Formula & Case & Theory & Remark & Initial-state ΔBE(O 1s) vs. the O mean in the defect-free film [eV] \\
\hline
amorphous InGaZnO4 & O atom (neighbours Ga at 1.88 Å (which has 4 O), Ga at 1.95 Å (5 O), Zn at 2.03 Å (4 O), In at 2.14 Å (5 O)), defect-free, quenched sample 8 & r2SCAN & not checked against measurements; a learned potential made the glass & 0.99 \\